First-principles data

At the ωB97X-D3(BJ) level, gaseous TiCl4(PH3)⁻ (doublet, anion of: tetrachloro(phosphine)titanium) shows an E_ZPE of 0.874 eV.
According to ωB97X-D3(BJ), gaseous Si(SiCl3)Cl⁻ (doublet, anion of: chloro(trichlorosilyl)silicon) has an E_ZPE of 0.203 eV, a min. harmonic vib. freq. of 41 cm^-1 and a max. harmonic vib. freq. of 561 cm^-1.
At the ωB97X-D3(BJ) level, gaseous B(NCO)3⁻ (doublet, anion of: tris(isocyanato)borane) shows an E_ZPE of 1.176 eV.
At the ωB97X-D3(BJ) level, gaseous Hdmae (name: 2-dimethylaminoethanol) shows an E_ZPE of 4.236 eV.
At the ωB97X-D3(BJ) level, gaseous SbH2Cl⁺ (doublet, rearranged, cation of: chlorodihydridoantimony) shows an E_ZPE of 0.397 eV.
According to ωB97X-D3(BJ), gaseous Ir(PMe3)⁻ (singlet, anion of: (trimethylphosphine)iridium) (remark: a ground state's spin is unsure; more diffuse functions might bind the anion more; the ion is at best metastable) has an E_ZPE of 3.103 eV.
According to ωB97X-D3(BJ), gaseous Rh(OMe)⁺ (doublet, rearranged, cation of: methoxorhodium) has an E_ZPE of 1.004 eV, a min. harmonic vib. freq. of 122 cm^-1 and a max. harmonic vib. freq. of 3185 cm^-1.
At the ωB97X-D3(BJ) level, gaseous SiMe(SiH3)⁺ (doublet, cation of: methyl(silyl)silicon) shows an E_ZPE of 1.642 eV.